Simulation summary

An N vacancy (charge +1; 3.3 Å into the Al0.25Ga0.75N from the interface at the N face (000-1) of Al0.25Ga0.75N; nearest its centre are Ga at 1.8 Å, Ga at 1.9 Å and Ga at 2.1 Å) in a stack of Si3N4 on the polar faces of Al0.25Ga0.75N was studied in PBEsol on HSE06 geometries (remark: atoms' shifts narrowly missed their lab check; one small model of the interface), where its initial-state Ga 2p binding energy shift due to the defect, for a single atom 1.8 Å from the defect centre equals 0.82 eV, its initial-state Ga 2p binding energy shift due to the defect, for a single atom 1.9 Å from the defect centre equals 0.81 eV, its initial-state Ga 2p binding energy shift due to the defect, for a single atom 2.1 Å from the defect centre equals 0.89 eV, its initial-state Al 2p binding energy shift due to the defect, for a single atom 2.2 Å from the defect centre equals 1.11 eV, its initial-state N 1s binding energy shift due to the defect, for a single atom 2.8 Å from the defect centre equals 0.83 eV and its initial-state N 1s binding energy shift due to the defect, for a single atom 3.0 Å from the defect centre equals 0.58 eV. Within PBEsol on HSE06 geometries, an In vacancy with added 2 H (charge +1; 1.5 Å into the amorphous In3GaZn2O8 from the interface; nearest its centre are Zn at 1.3 Å, O at 1.3 Å and H at 1.6 Å) in a stack of bilayer of a-Al$_{2}$O$_{3}$ on top of a-In$_{3}$GaZn$_{2}$O$_{8}$ (remark: atoms' shifts narrowly missed their lab check; one small model of the interface; includes a wider rearrangement of the stack) is found to have an initial-state Ga 2p binding energy shift due to the defect, for a single atom 3.9 Å from the defect centre of 0.40 eV, an initial-state O 1s binding energy shift due to the defect, for a single atom 4.3 Å from the defect centre of -0.44 eV, an initial-state Al 2p binding energy shift due to the defect, for a single atom 4.4 Å from the defect centre of 0.39 eV, an initial-state O 1s core-electron binding energy shift (ΔCEBE) induced by the defect on one atom lying 4.6 Å from its centre, the lower in value of 2 classes at that radius of 0.31 eV, a defect-induced initial-state O 1s binding-energy shift for one atom 4.6 Å from the defect center (higher-valued of 2 site types at that distance) of 0.52 eV and an initial-state O 1s binding energy shift due to the defect, for a single atom 5.2 Å from the defect centre of -0.05 eV. An N vacancy (charge +3; 4.4 Å into the GaN from the interface; nearest its centre are Ga at 2.4 Å, Ga at 2.4 Å and Ga at 2.4 Å) in a stack of SiO$_{2}$/GaN(1$\bar{1}$00) interface was studied in PBEsol on HSE06 geometries (remark: atoms' shifts narrowly missed their lab check; one small model of the interface), where its change in Ga 2p binding energy on introducing the defect (initial-state model, single-atom value, 3rd highest among 3 kinds of site 2.4 Å from the defect centre) equals 1.97 eV, its initial-state ΔBE of Ga 2p induced by the defect, mean of 2 atoms at 2.4 Å from the defect's centre, the 2nd most positive of 3 sorts at that distance equals 2.09 eV, its initial-state ΔBE(Ga 2p) due to the defect (single atom, highest ΔBE of 3 site types 2.4 Å from defect center) equals 2.16 eV, its initial-state N 1s binding energy shift due to the defect, for a single atom 3.1 Å from the defect centre equals 1.49 eV, its defect-caused initial-state shift of the N 1s binding energy averaged over the 5 atoms 3.2 Å from the defect's center that form the 3rd highest-valued of 3 sorts there equals 1.40 eV and its initial-state ΔBE of N 1s induced by the defect, mean of 3 atoms at 3.2 Å from the defect's centre, the 2nd most positive of 3 sorts at that distance equals 1.48 eV.